compound & space group & functional & magnetization M [μ_B/atom] \\
\hline
lithium manganese silver antimonide Li$_4$Mn$_2$AgSb$_3$ & Imm2 & r2SCAN & 0.0 \\
LuHg2F7 & Fd-3m & r2SCAN & 0.0 \\
RhSbAs & P2$_1$/c & r2SCAN & 0.0 \\
USiB & P6$_3$/mmc & r2SCAN & 0.0 \\
calcium lanthanum vanadium oxide Ca$_2$LaVO$_6$ & Cmc2$_1$ & r2SCAN & 0.0 \\
intermetallic YNiAl & P$\bar{6}$2m & r2SCAN & 0.0 \\
Li3Ga14 & R3m & r2SCAN & 0.0 \\
NaPt2B2 & Fddd & PBE & 0.0 \\
iron technetium iodide FeTcI$_6$ & Pm & r2SCAN+rVV10 & 0.0 \\
WMnFe2 & F-43m & PBE & 1.3 \\
uranium arsenide U$_2$As$_3$ & P4/nmm & PBE & 0.0 \\
vanadium(III) oxide hydroxide (VO(OH)) & P2$_1$2$_1$2$_1$ & r2SCAN+rVV10 & 0.5 \\